Q: What does DFT-PBEsol give for YInTi<sub>2</sub>O<sub>7</sub> (space group #74)?
A: The electron effective mass m* is 0.39 m₀.

Q: What does DFT-HSE06 give for Sc5Sb4S (space group I4/m)?
A: The E<sub>form</sub> is -1.3 eV/atom.

Q: What does DFT-HSE06 give for CuGaSi<sub>2</sub>O<sub>6</sub> (space group #146) (+1% biaxial strain in the (0001) plane)?
A: The a-axis length is 4.792 Å, the lattice constant c is 13.57 Å, the density is 5.268 g/cm³, the average nearest-neighbour interatomic distance is 1.815 Å, the minimum distance from Ga to its nearest neighbors is 1.942 Å and the maximum first-shell bond length around gallium is 2.148 Å.

Task: estimate the HSE06+D3 result for MoH<sub>3</sub>F<sub>3</sub> (space group #160) (at 4 GPa).
Answer: electron effective mass m* 2.52 m₀

Task: estimate the r2SCAN+D3(BJ) result for C<sub>4</sub>N<sub>5</sub>S<sub>3</sub> (space group #2) (+1% uniaxial strain along [010]).
Answer: density of states within about 0.4 eV of the Fermi energy 0.182 states/eV per atom

Task: estimate the rev-vdW-DF2 result for SnAsSe (space group #52).
Answer: V/N 29 Å³ per atom

Task: estimate the DFT-HSE06 result for Zn<sub>4</sub>Sn<sub>2</sub>SeTe<sub>5</sub> (space group #156) (remark: doubtful: it includes the strain energy of another functional's geometry).
Answer: E<sub>form</sub> -0.3 eV/atom

Q: What does DFT-PBEsol give for La<sub>6</sub>As<sub>2</sub>P<sub>3</sub>Te (space group #12)?
A: The frequency of the lowest Γ-point optical mode (negative values denote imaginary frequencies) is 61.12 cm⁻¹.

Q: What does DFT-r2SCAN give for Ca<sub>2</sub>AuC (space group #63)?
A: The V/N is 21 Å³ per atom.

Task: estimate the DFT-r2SCAN result for In<sub>6</sub>P<sub>4</sub>AsSb (space group #156) (at 6 GPa).
Answer: V/N 25 Å³ per atom

Task: estimate the DFT-HSE06 result for MoFeGa (space group #107) (remark: doubtful).
Answer: theoretical band gap E<sub>g</sub> 0.0 eV

Q: What does DFT-r2SCAN give for SrMgZnF<sub>6</sub> (space group #149)?
A: The V/N is 14 Å³ per atom.